At the r2SCAN+rVV10 shifted to the HSE06 gap level, tetragonal Cs2AgAuBr2Cl4 [I4/mmm] shows a refractive index at 589 nm of 1.63.

At the r2SCAN with HSE06 band edges level, Ca on Nd's site in Nd(IO3)3 [P21/c] (in equilibrium with the phases into which the crystal would decompose) shows a formation energy with Fermi level in mid gap of 0.23 eV.

At the r2SCAN+rVV10 level, Ba4RhS [C2/m] shows a plasma frequency of 1.51 eV, a rms Fermi velocity of 2.77 ×10⁵ m/s, a resistivity times mean free path of 64.2 ×10⁻¹⁶ Ω m², a lowest plasma frequency of 0.99 eV, a highest plasma frequency of 2.13 eV and a resistivity times mean free path along best axis of 35.8 ×10⁻¹⁶ Ω m².

At the r2SCAN with HSE06 band edges level, a Zn-on-Mg substitution (Zn_Mg) in orthorhombic MgF2 [Pbcn] (growth conditions most conducive to defect formation) (remark: further charges may be stable) shows a formation energy with Fermi level at valence band top (charge 0) of 0.03 eV.

At the DFT (r2SCAN) level, triclinic Ta4Rh5Ir [P-1] shows a field gradient Vzz (Ir) of 3.83 ×10²¹ V/m², a field gradient's asymmetry (Ir) of 0.80, a quadrupole coupling size (Ir) of 75.6 MHz and a highest NQR line (Ir) of 41.6 MHz.

According to r2SCAN+rVV10, orthorhombic KGdAuSe3 [Cmcm] has a field gradient Vzz (Au) of -7.76 ×10²¹ V/m², a field gradient's asymmetry (Au) of 0.25, a quadrupole coupling size (Au) of 103 MHz and a highest NQR line (Au) of 51.9 MHz.

According to r2SCAN with HSE06 band edges, a Mn-on-Mo substitution (Mn_Mo) in alpha-Bi2Mo3O12 (Wyck. 4e, frac. coords [0.26, 0.13, 0.8]) has a transition level above valence band (+1/0) of 1.27 eV and a transition level below conduction band (+1/0) of 2.42 eV.

At the r2SCAN + SOC level, rhombohedral CaV2O4 [R3m] shows a magnetic anisotropy constant of 0.033 MJ/m³ and a magnetic anisotropy energy of 0.0088 meV per magnetic atom.

According to r2SCAN + SOC, holes in the valence band of rhombohedral HgIn4As4Se [R3m] (remark: The undoped crystal's own electrons and holes change the coefficient by 10 μV/K or more up to 10¹⁹ per cm³ at 300 K, up to 10¹⁹ at 600 K and up to 10²⁰ at 900 K, and the second set's often at heavier doping and lower temperature too. Those values, of which some even have their sign reversed, hang on the gap, and on giving electrons and holes the same relaxation time. r2SCAN can close a real gap) has a Seebeck coefficient at 300 K (doping 1e+18 per cm³) of -2 μV/K.

At the r2SCAN with HSE06 band edges level, a Mo-on-vanadium substitution (Mo_V) in triclinic Mg2V2O7 [P-1] (most favourable growth environment for this defect, position 2i, (x, y, z) = (0.46, 0.15, 0.36)) (remark: further charges may be stable) shows a formation energy with Fermi level at valence band top (charge +1) of -2.71 eV and a formation energy with Fermi level at valence band top (charge 0) of 0.56 eV.

At the DFT (r2SCAN) level, tetragonal Zr5IrCu4 [P4/mmm] shows a field gradient Vzz (Ir) of -12.0 ×10²¹ V/m², a field gradient's asymmetry (Ir) of 0.00, a quadrupole coupling size (Ir) of 236 MHz and a highest NQR line (Ir) of 118 MHz.

At the r2SCAN+rVV10 with HSE06 band edges level, single-layer PbI2 supported on Ti3C2Cl2 (remark: this method failed a lab check: a barrier's change between two contacts, against spectra) shows an electron barrier of 0.199 eV.